Calculated properties

| formula | space group | theory | result |
|---|---|---|---|
| TeF4 | P212121 | r2SCAN+rVV10 | mh* (∥ b) 1.2 mₑ; hole effective mass along [100] 3.4 mₑ; mh* along c 3.5 mₑ |
| K3Mg2PaO6 | C2/m | r2SCAN | mh* (∥ b) 1.5 mₑ; hole effective mass at 3 degrees from the crystallographic a direction 1.8 mₑ; effective hole mass along a direction tilted 3° from the normal to the a–b plane 8.0 mₑ |
| KMnO2 | P21/m | r2SCAN+U | mh* (∥ b) 8.2 mₑ |
| Cs3Mn2H9 | P63/mmc | r2SCAN | basal-plane hole effective mass 24 mₑ; mh* along c 12 mₑ |
| PNF2 | Cmc21 | r2SCAN+rVV10 | mh* along c 1.1 mₑ; mh* (∥ b) 9.4 mₑ |
| LiBaP | P-6m2 | r2SCAN+rVV10 | basal-plane hole effective mass 1.4 mₑ; mh* along c 0.12 mₑ |
| C7H19Cl2CuN3 | P-1 | r2SCAN+rVV10 | hole effective mass at 9 degrees from the crystallographic a direction 29 mₑ; effective hole mass at 9 degrees from the direction perpendicular to the a–c plane 44 mₑ |
| C4H2Cl2N4O3 | P21/c | r2SCAN+rVV10 | hole band mass in a direction inclined at 7° to [001] 10 mₑ; mh* (∥ b) 13 mₑ; hole effective mass at 7 degrees from the direction perpendicular to the bc plane 40 mₑ |
| KSr2NpO5 | Immm | r2SCAN | mh* (∥ b) 19 mₑ |
| BaNiF6 | R-3m | r2SCAN+U | basal-plane hole effective mass 6.2 mₑ; mh* along c 3.0 mₑ |
| Hf2Se3S | P-3m1 | r2SCAN+rVV10 | basal-plane hole effective mass 0.61 mₑ; mh* along c 0.39 mₑ |
| C18H12MnN2O4 | P-1 | r2SCAN+rVV10 | hole mass along an axis tilted 22° from [110] 38 mₑ |
| InCl3 | R-3 | r2SCAN+rVV10 | basal-plane hole effective mass 6.1 mₑ; mh* along c 6.4 mₑ |
| Na2ScPuSe4 | P2/m | r2SCAN+rVV10 | mh* (∥ b) 0.25 mₑ; hole effective mass at 2 degrees from the crystallographic a direction 0.79 mₑ; effective hole mass along a direction tilted 2° from the normal to the a–b plane 13 mₑ |
| RhVO4 | I41md | r2SCAN | basal-plane hole effective mass 1.4 mₑ; mh* along c 1.0 mₑ |
| FrCl5 | C2/m | r2SCAN+rVV10 | hole effective mass at 19 degrees from the crystallographic a direction 1.6 mₑ; effective hole mass along a direction tilted 19° from the normal to the a–b plane 2.8 mₑ; mh* (∥ b) 6.2 mₑ |
| C6H18F4GeP2 | P21/c | r2SCAN+rVV10 | hole band mass in a direction inclined at 4° to [001] 3.8 mₑ; mh* (∥ b) 5.2 mₑ; hole effective mass at 4 degrees from the direction perpendicular to the bc plane 12 mₑ |
| NaLi2LaAs2 | P-3m1 | r2SCAN | basal-plane hole effective mass 1.6 mₑ; mh* along c 0.22 mₑ |
| BaCaI4 | P2/m | r2SCAN+rVV10 | hole effective mass at 3 degrees from the direction perpendicular to the bc plane 0.50 mₑ; hole band mass in a direction inclined at 3° to [001] 1.9 mₑ; mh* (∥ b) 1.9 mₑ |
| C4H14Li2O12P4 | C2/c | r2SCAN+rVV10 | hole mass along an axis tilted 6° from [10−1] 2.9 mₑ; mh* (∥ b) 3.2 mₑ; effective hole mass along a direction tilted 21° from the normal to the a–b plane 8.3 mₑ |
| K3(O2)2Cl | Immm | r2SCAN | mh* (∥ b) 3.3 mₑ; hole effective mass along [100] 16 mₑ; mh* along c 21 mₑ |
| RbGdMnO3 | Cmcm | r2SCAN+U | hole effective mass along [100] 3.1 mₑ; mh* along c 8.2 mₑ |
| KLiOsBr6 | P-31c | r2SCAN+rVV10 | basal-plane hole effective mass 7.2 mₑ; mh* along c 6.7 mₑ |
| KAc2NbO6 | C2/m | r2SCAN | mh* (∥ b) 2.9 mₑ; hole effective mass at 3 degrees from the crystallographic a direction 5.5 mₑ; effective hole mass along a direction tilted 3° from the normal to the a–b plane 38 mₑ |